According to LAK on r²SCAN geometries, an In atom (bonded to 6 O; 2.77 Å from the defect) at interstitial H (charge -1; as a hydroxyl; nearest metals Ga at 2.5 Å, In at 2.7 Å, In at 2.8 Å, In at 3.0 Å and Ga at 3.0 Å) in amorphous In-Ga-Zn oxide (In:Ga:Zn = 2:3:1) (remark: such values missed their lab check, which had only other elements; a learned potential made the glass; it may ionize in a larger cell; metals trap two of the electrons, and in HSE06 such forms are almost never as stable as charge +1) has a quadrupole coupling C_Q of ¹¹⁵In of 271 MHz.